Computed values

1. Al2O3 (amorphous) on Ga2O3(-201) (β phase), mean line of the regular Al atoms inside the amorphous Al2O3 in a stack: PBEsol ΔSCF on HSE06 geometries (remark: one small model of the interface; the glass has partly ordered) core-level Al 2p binding energy (from the valence band maximum of β-Ga2O3, calibrated to one measured line) 72.47 eV
2. Si adsorbed on free-standing single-layer 2H-WSe2: r2SCAN+rVV10 + SOC (remark: such values missed their lab check) (2+/+) defect level above the top of the valence band -0.29 eV, (2+/+) defect level below the bottom of the conduction band 1.71 eV, ε(+2/+1) − E_vac -5.38 eV, (+/0) defect level above the top of the valence band 0.22 eV, (+/0) defect level below the bottom of the conduction band 1.19 eV, ε(+1/0) − E_vac -4.87 eV
3. gas-phase reaction ZrCl(OMe)3 → ZrCl(OMe)2 + OMe: a collision-limit estimate on ωB97M(2)//PBE0-D3(BJ) (remark: not checked against measurements) upper limit of log10 k∞ (k∞ in s⁻¹) at 200 °C -32.4, upper limit of log10 k∞ (k∞ in s⁻¹) at 300 °C -23.2, upper limit of log10 k∞ (k∞ in s⁻¹) at 400 °C -16.8
4. c-Si, indium–selenium defect pair (In(Si)–Se(Si)), charge +1, atom: In with 3 Si at 2.50 Å and 1 Se at 2.77 Å, part of the defect: HSE06 ΔSCF on r2SCAN geometries (remark: such values missed their lab check, which had only other elements; one k-point can split like atoms by about 0.3 eV) In 3d core-level binding energy shift relative to substitutional In on the Si site in charge state -1 1.26 eV